Task: estimate the DFT-HSE06 result for a (110)-oriented film of Ti4CuZn (ca. 10 Å thick, outermost copper exchanged for nickel).
Answer: magnetic moment per atom 0.29 μ_B/atom

Q: What does r²SCAN+SOC give for a Nb2Si(101) slab (I4/mcm) (5.9 Å thin film)?
A: The D(E) averaged from about 0.2 eV below to about 0.2 eV above EF is 0.808 states/eV per atom.

Q: What does DFT-HSE06 give for a neutral Ni-site vacancy (V_Ni) in LiZrNiIn (F-43m) (32 atoms per supercell)?
A: The theoretical largest energy gap near the Fermi level is 0.482 eV and the theoretical E_LUMO − E_HOMO is 0.482 eV.

Task: estimate the DFT-HSE06 result for a Ti2Ni2CuAl5(100) slab (P4/mbm) (4.3 Å thin film).
Answer: work function 4.20 eV

Q: What does r²SCAN+rVV10 give for a RhNiZn2(110) slab (Fm-3m) (8.2 Å thin film)?
A: The D(E) averaged from about 0.2 eV below to about 0.2 eV above EF is 0.506 states/eV per atom.

Task: estimate the DFT-HSE06 result for a neutral O-site vacancy (V_O) (site 6 of 6) in CdSnO2 (Pm) (24 atoms per supercell).
Answer: theoretical largest energy gap near the Fermi level 0.830 eV and theoretical E_LUMO − E_HOMO 0.830 eV

Task: estimate the r²SCAN+rVV10 result for a Fr2VOF5(100) slab (I4mm) (6.3 Å thin film).
Answer: ionisation energy 7.58 eV

Q: What does TM give for a Ti4PdS8(001) slab (I-4m2) (9.9 Å thin film) (remark: doubtful: it includes the strain energy of another functional's geometry)?
A: The surface energy σ is 0.44 J/m2.

Q: What does WC give for Hf5CdSi4 (Imma) (dopants on mutually distant sites)?
A: The D(E) averaged from about 0.4 eV below to about 0.4 eV above EF is 0.536 states/eV per atom.

Q: What does DFT-r2SCAN give for a neutral Te-site vacancy (V_Te) (site 1 of 3) in ordered CdSe0.375Te0.625 (Cm) (pure-element reservoirs, 32-atom supercell)?
A: The formation energy is 2.64 eV.

Q: What does DFT-PBEsol give for a (110)-oriented film of La5CS4 (t_film ≈ 13 Å, surface ∥ parent {210}_cubic, outermost La → Gd)?
A: The work function is 2.75 eV.

Q: What does DFT-PBEsol give for Zn on the Cu site (Zn_Cu) in Ag7Cu (Fm-3m) (1 out of 4)?
A: The D(E) averaged from about 0.4 eV below to about 0.4 eV above EF is 0.274 states/eV per atom.

Q: What does DFT-PBEsol give for P substituting for S in Li2PbSnS2Se2 (C2) (1 in 8)?
A: The substitutional energy is 2.39 eV.

Task: estimate the HISS+SOC result for HfPt4S4Se6 (Cm).
Answer: theoretical Eg 1.17 eV

Q: What does DFT-PBEsol give for a (11-20)-oriented film of CsReCl6 (roughly 14 angstroms thick, using the ordered phase's crystallographic axes, outermost chlorine atoms replaced by bromine)?
A: The theoretical Eg is 0.00 eV.

Task: estimate the r²SCAN+SOC result for a Pt4PdZn5(110) slab (P4/mmm) (4.0 Å thin film).
Answer: theoretical Eg 0.00 eV

Q: What does PBEsol+SOC give for UOs2Si2 (Fmmm)?
A: The D(E) averaged from about 0.4 eV below to about 0.4 eV above EF is 1.113 states/eV per atom, the maximum site-projected spin moment is 0.851 μ_B and the largest orbital moment magnitude on any atom is 1.299 μ_B.

Q: What does DFT-HSE06 give for Hf3NbAl2C2 (P3m1)?
A: The D(E) averaged from about 0.4 eV below to about 0.4 eV above EF is 0.248 states/eV per atom.

Task: estimate the rVV10 result for TiTaSn (I4/mmm).
Answer: average volume per atom 20.0 Å³/atom

Task: estimate the DFT-r2SCAN result for Ba6PdAg5 (Cmmm).
Answer: average volume per atom 33.0 Å³/atom

Task: estimate the MACE-MPA-0+D3(BJ) (machine-learned potential) result for Ir on the Ta site (Ir_Ta) in TaTe4 (C2/c) (1 out of 6).
Answer: substitutional energy 2.25 eV

Task: estimate the DFT-r2SCAN result for SrPd2ZnAl (I-4m2).
Answer: heat of formation -0.65 eV per atom

Task: estimate the DFT (LDA) result for a Zr2N2O(100) slab (I4/mmm) (10.0 Å thin film).
Answer: ionisation energy 4.99 eV

Q: What does DFT-r2SCAN give for an In3Te(11-20) slab (R-3m) (6.2 Å thin film)?
A: The surface energy σ is 0.30 J/m2.